DFT results

With mBEEF, we obtain for cubic V$_{12}$Co$_3$Pd in Fm$\bar{3}$ a density of states within about 0.4 eV of the Fermi energy of 1.071 states/eV per atom.
Calculations on a Pb-on-As substitution in tetragonal SrFe$_2$PAs in I4mm (1 in every 5 substituted) with SCAN+rVV10 yield a density of states within about 0.4 eV of the Fermi energy of 0.648 states/eV per atom.
With DFT (r2SCAN), we obtain for the neutral Se self-interstitial in tetragonal Pd$_5$Se$_8$ in I$\bar{4}$m2 (26 atoms per supercell) a largest displacement of a host atom of 2.225 Å.
With DFT (PBEsol), we obtain for a (100) film of YRh2B2C (about 8 Å thick, with Cu for the outermost Rh) a density of states within about 0.2 eV of the Fermi energy of 0.433 states/eV per atom, an electron spin polarization in an energy window around E$_F$ of 17.09 % and a largest atomic spin magnetic moment of 0.031 Bohr magnetons.
With WC, we obtain for orthorhombic Au$_4$Al$_3$ in Fmmm a density of states within about 0.4 eV of the Fermi energy of 0.190 states/eV per atom.
With DFT (LDA), we obtain for As substituting for Ge (next to 4 Si) in GeSi3 in Pm (1 in 8) (remark: doubtful: it includes the strain energy of another functional's geometry) an energy of substitution of 0.27 eV.
Calculations on the (0001) surface of Co2Ga2Sn in P-3m1 (4.9 Å film) with hybrid DFT (HSE06) yield a density of states within about 0.2 eV of the Fermi energy of 0.473 states/eV per atom.
Calculations on a Co-on-Pd substitution in trigonal TiPdTe$_4$ in P$\bar{3}$m1 (1 in every 4 substituted) with rVV10 yield a density of states within about 0.4 eV of the Fermi energy of 0.614 states/eV per atom.